First-principles data

(111)-oriented cubic Li2S surface, 6.6 Å film / PET-MAD-S 1.6+D3(BJ) (machine-learned potential) / surface energy 0.59 J/m²
(11-20)-oriented trigonal Si2CGe surface (P3m1), 5.2 Å film / SevenNet-0 (machine-learned potential) / surface energy 0.88 J/m²
(11-20)-oriented rhombohedral Au-Cu-Sn compound Au2CuSn3 surface (R-3c), 11.1 Å film / PBEsol / surface energy 0.78 J/m²
(11-20)-oriented rhombohedral Ag-Al compound AgAl surface (R-3m), 7.4 Å film / r²SCAN+SOC (remark: doubtful: it includes the strain energy of another functional's geometry) / surface energy 0.91 J/m²
(101)-oriented alpha-WSi2 surface, 12.0 Å film / MACE-MPA-0 (machine-learned potential) / surface energy 2.24 J/m²
(110)-oriented thortveitite-type Y2Si2O7 surface, 10.8 Å film / MACE-MPA-0+D3(BJ) (machine-learned potential) / surface energy 1.24 J/m²
(11-20)-oriented wurtzite MgSe surface, 4.2 Å film / PET-OMat-S+D3(BJ) (machine-learned potential) / surface energy 0.55 J/m²
(10-11)-oriented rhombohedral GeSb2Te4 surface (R-3m), 11.3 Å film / PBEsol / surface energy 0.37 J/m²